Within rev-vdW-DF2//r2SCAN+rVV10, the reaction Hf(acac)2* + 2 F* → Hf vacancy + HfF2(acac)2(g) at a top Hf atom (originally bonded to 5 F and 1 O) on a-HfO$_2$ with 6.7 F/nm² (1.19 nm² supercell) (remark: not checked against measurements; a state may be metastable; crowded by its periodic images; one patch of a glass that a learned potential made; the surface is metastable, as it has a lower form) is found to have a desorption energy of the etch product of 3.34 eV.

Within r2SCAN+rVV10, the reaction Al(acac)3* → Al vacancy + Al(acac)3(g) at a top Al atom (originally bonded to 3 O and 3 F) on fluorinated α-phase Al$_2$O$_3$(0001) with 15.3 F per square nanometre (1.37 nm² supercell) (remark: not checked against measurements; a state may be metastable) is found to have a desorption energy of the etch product of 1.22 eV.

Within RPBE//r2SCAN+rVV10, the reaction AlI2* + F* → Al vacancy + AlFI2(g) at a top Al atom (originally bonded to 5 F) on α-AlF$_3$(01-12) at its fivefold-coordinated site (1.92 nm² supercell) (remark: not checked against measurements; a state may be metastable) is found to have a desorption energy of the etch product of 1.04 eV.

The reaction Ga(NMe3)* + 3 F* → Ga vacancy + GaF3(NMe3)(g) at a top Ga atom (originally bonded to 3 F and 2 O) on β-Ga$_2$O$_3$(010) slab with a fluorinated surface holding 11.6 F per nm² (1.37 nm² supercell) was studied in HSE06-D3(BJ)//r2SCAN+rVV10 (remark: not checked against measurements; the surface is metastable, as it has a lower form), where its desorption energy of the etch product equals 4.25 eV.

Within rev-vdW-DF2//r2SCAN+rVV10, the reaction Hf(CH3)4* → Hf vacancy + Hf(CH3)4(g) at a top Hf atom (originally bonded to 6 F) on HfF$_4$(100) facet (1.52 nm² supercell) (remark: not checked against measurements) is found to have a desorption energy of the etch product of 1.45 eV.

The reaction Co* + 2 Cl* → Co vacancy + CoCl2(g) at a top Co atom (originally bonded to 5 Cl) on CoCl2(10-14) (1.49 nm² cell) was studied in HSE06-D3(BJ)//r2SCAN+rVV10 (remark: not checked against measurements), where its desorption energy of the etch product equals 3.03 eV.

Within HSE06-D3(BJ)//r2SCAN+rVV10, the reaction Zn(CO)2* + 2 F* → Zn vacancy + ZnF2(CO)2(g) at a top Zn atom (originally bonded to 4 F and 1 O) on fluorinated hexagonal wurtzite (P6_3mc) ZnO(10-10) with 11.9 F/nm² (1.34 nm² supercell) (remark: not checked against measurements; a state may be metastable; the surface is metastable, as it has a lower form) is found to have a desorption energy of the etch product of 2.75 eV.